Simulation summary

Zn diffusion along the coincidence interface of Cu(111) with Ti(0001) (matched at 4:3 surface cells, rotated by 30°, Ti strained by -0.6% and -0.6%) was studied in r²SCAN (remark: this method missed its lab check; an idealized interface; may depend on the cell's width), where its migration barrier of the Zn interstitial or interstitialcy (along [-101]) equals 0.56 eV and its migration barrier of the Zn interstitial or interstitialcy (along [1-21]) equals 0.56 eV.